Calculated properties

vdW-DF-cx gives Ti2NbTa3N6 (space group R3, No. 146) a computed band gap of 0.00 eV.